Calculations on the Cl–Ge complex (Cl_O–Ge_Al) in alpha-Al2O3 (R-3c, #167) (charge -1, spin 1/2, about C1 symmetry, nucleus: Al with 5 O at 1.80 to 1.99 Å and 1 Cl at 2.12 Å, 4.4 Å from the atom with the most spin) with HSE06 (remark: the isotropic part lacks core polarization) yield an a_iso(²⁷Al) of 15.4 MHz and a ²⁷Al anisotropic hyperfine constant b (A∥ = a + 2b) of 1.13 MHz.

Calculations on an extra antimony atom in organosilicate glass (SiCOH) with one methyl group per three Si (charge +2, Fermi level at mid-gap, mean over cells' lowest sites) with PBEsol on r²SCAN geometries (remark: not checked against measurements; the glass is a bond-switching model) yield an incorporation energy with respect to bulk Sb of 5.30 eV and a solution energy relative to an isolated Sb atom of 2.20 eV.

Calculations on the gas-phase ion-pair formation e⁻ + AlMe2(NEt2) → AlMe(NEt2)⁺ + CH3⁻ + e⁻ with CCSD(T)//ωB97X-D3(BJ) (remark: not checked against measurements) yield a thermochemical threshold at 0 K of 9.31 eV.

Calculations on scission of surface-bound HCOOH into surface-bound HCO and OH on Pt(111) with rev-vdW-DF2 (remark: not checked against measurements) yield a ΔE_r (each adsorbed species calculated separately) of 0.68 eV.

Calculations on Nb on Co's site in CoSi2 (Fm-3m) (rich limits set by the pure elements or spontaneous vacancies, ignoring other compounds) with optB86b-vdW on r²SCAN geometries (remark: not checked against measurements) yield a Nb impurity formation energy in the Co-rich limit, referenced to bulk Nb of 2.74 eV and a Nb impurity formation energy in the Si-rich limit, referenced to bulk Nb of 1.40 eV.

With r²SCAN+rVV10, we obtain for a shorted Hf0.5Zr0.5O2-based FeCAP (Pca21 phase, (111) orientation) with Pt(111) electrodes (6 cation planes thick, ordered alloy, fcc Pt strained to fit the film, abrupt single-domain model, polarization counted from cubic fluorite, with W in place of all the outermost cations and 1 O added for each outermost cation at its top interface, polarized toward the top interface, planes counted from the interface that the polarization points away from) (remark: not checked against measurements; an electrode reconstructed; the film became distorted at an interface) an average Bader charge of the cations in cation plane 1 of 2.62 e, an average Bader charge of the cations in cation plane 2 of 2.67 e, an average Bader charge of the cations in cation plane 3 of 2.67 e, an average Bader charge of the cations in cation plane 4 of 2.68 e, an average Bader charge of the cations in cation plane 5 of 2.67 e and an average Bader charge of the cations in cation plane 6 of 2.55 e.

Calculations on the gas-phase reaction Al(CH3O)2(CH3) + CH3OH → Al(CH3O)3 + CH4 with transition-state theory with Eckart tunneling on PBE0-D3(BJ)//ωB97X-D3(BJ) (remark: the same calculation in ωB97M-V missed its lab check on rates; overstated, as the saddle lies below the reactants) yield a common logarithm of the high-pressure limiting rate coefficient in cm³ molecule⁻¹ s⁻¹ at 100 °C of -12.3, a common logarithm of the high-pressure limiting rate coefficient in cm³ molecule⁻¹ s⁻¹ at 200 °C of -12.8, a common logarithm of the high-pressure limiting rate coefficient in cm³ molecule⁻¹ s⁻¹ at 300 °C of -13.0 and a common logarithm of the high-pressure limiting rate coefficient in cm³ molecule⁻¹ s⁻¹ at 400 °C of -13.2.

With r²SCAN ΔSCF, we obtain for a metal with a share of the trapped electrons at interstitial H (charge -1; with two electrons trapped on metals) in amorphous gallium zinc oxide with an atomic Ga:Zn ratio of 1:5 (remark: not checked against measurements; a learned potential made the glass; without the cell's charged background, about 0.2 eV higher per unit of positive charge; some sites may ionize in a larger cell; most sites include a lasting rearrangement of the glass; most sites are probably less stable than at charge +1) a mean shift in Ga 2p core-electron binding energy (ΔCEBE) across 11 sites where the atom is gallium, measured from that element's average in the defect-free film of -0.52 eV, a Ga 2p XPS binding-energy shift from the element's average in the defect-free film (lowest of 11 sites occupied by Ga) of -1.02 eV and a highest Ga 2p core-level shift among 11 Ga sites, relative to the mean Ga 2p binding energy of the defect-free film of -0.20 eV.

Calculations on the band of the antisymmetric deformation of CH3 bonded to C (mixed with the scissor of CH2 bonded to C and N; 4 modes per cell) at the reacting site after the step O-H* + SiMe3(NEt2) → O-SiMe2(NEt2)* + CH4 on alpha-cristobalite SiO2 (101) surface carrying 4.9 × 10¹⁴ single silanols/cm² (1.6 nm² cell) with r²SCAN+rVV10 (remark: such values missed their lab check in r2SCAN+rVV10; the product may have lower forms) yield a harmonic band position averaged over modes with intensities as weights of 1480 cm⁻¹ and a harmonic wavenumber ν̃ of the deuterated analogue (D instead of H) of 1066 cm⁻¹.

With LAK on r²SCAN geometries, we obtain for a Ga atom (bonded to 6 O; 3.71 Å from the defect) at an O vacancy holding two H (charge +2; as one H on metal and a hydroxyl; the missing O was bonded to 2 In and 1 Ga; nearest metals Ga at 1.9 Å, In at 2.7 Å, Ga at 3.0 Å, Ga at 3.2 Å and In at 3.4 Å) in amorphous indium gallium oxide with an atomic In:Ga ratio of 1:2 (remark: such values missed their lab check; a learned potential made the glass) a nuclear quadrupole coupling constant C_Q of ⁷¹Ga of 16.5 MHz.

Calculations on Ni at the Sn position in rutile SnO2 (net spin 3 μB at charge -1 and 2 μB at charge -2) with DD-r²SCAN (remark: the spin is unsure; such barriers missed their lab check, and real ones can be far lower) yield a classical barrier for electron capture at charge state -1 (configuration-coordinate diagram) of 0.24 eV, a Marcus barrier for conduction-band electron capture by the -1 charge state of 0.23 eV, a classical barrier for hole capture at charge state -2 (configuration-coordinate diagram) of 0.81 eV and a hole capture barrier from Marcus theory (initial charge state -2) of 0.78 eV.

Calculations on Ge on Ga's site with added H near the interface of Si3N4 on the polar faces of GaN (3.2 Å into the GaN from interface 1, the Ga face, (0001), of GaN against Si3N4) with HSE06 (remark: one site in one model; the passivant doesn't stay bonded at the defect; its depth differs with its charge; not checked against measurements) yield a dissociation energy for release of a free H atom, defect charge q = +1 in both initial and final states of 0.62 eV.

With r²SCAN, we obtain for an O atom (bonded to 4 Zn at 1.90 to 2.02 Å) in amorphous indium zinc oxide with an atomic In:Zn ratio of 1:3 (defect-free, quenched sample 6) (remark: such values missed their lab check; a learned potential made the glass) a ¹⁷O NMR quadrupolar coupling parameter C_Q of 1.66 MHz and a η_Q of 0.65.

Calculations on an In atom (bonded to 4 O; to 5 O without the defect; 2.33 Å from the defect) at an O vacancy (charge +2; the missing O was bonded to 3 In and 1 Ga; nearest metals Ga at 2.0 Å, In at 2.3 Å, In at 2.7 Å, In at 2.8 Å and In at 3.1 Å) in amorphous indium gallium oxide with an atomic In:Ga ratio of 3:1 with r²SCAN (remark: not checked against measurements; a learned potential made the glass; without the cell's charged background, about 0.2 eV higher per unit of positive charge; with the core hole its sign may differ) yield an initial-state ΔBE(In 1s) vs. the In mean in the defect-free film of 0.46 eV and an initial-state In 1s core-level binding energy shift relative to the same atom in the defect-free structure of 0.33 eV.

Calculations on RuCl2(CO)3* → RuCl(CO)3* + Cl* on CsCl-type RuSi(110), Ru/Si termination, 3.1 N(CH3)2 per nm² precoverage (0.97 nm² cell) with harmonic transition-state theory on rev-vdW-DF2 (remark: this method missed its lab check on clean surfaces' barriers; the surface itself rearranges; the barrier may be too high, as the path starts above the reactants' lowest state; may be too fast, as any rise to the separated fragments isn't counted) yield a 200 °C forward rate constant, log10(k/s⁻¹) of -0.5, a 300 °C forward rate constant, log10(k/s⁻¹) of 1.8 and a 400 °C forward rate constant, log10(k/s⁻¹) of 3.4.

Calculations on an O atom (bonded to 3 In and 1 Zn at 1.99 to 2.22 Å) in amorphous In-Zn oxide (In:Zn = 1:1) (defect-free, quenched sample 7) with r²SCAN (remark: such values missed their lab check; a learned potential made the glass) yield a ¹⁷O NMR quadrupolar coupling parameter C_Q of -2.07 MHz and a η_Q of 0.12.